Computed values

According to HSE06 on r²SCAN geometries, a Ga atom (bonded to 4 O at 1.83 to 1.90 Å) (the 2nd highest in coupling of 4 such) in amorphous InGaZnO4 with a low mass density of 5.53 g cm⁻³ (defect-free, quenched sample 2) (remark: such values missed their lab check; a learned potential made the glass) has a ⁷¹Ga quadrupolar coupling constant C_Q of 20.6 MHz.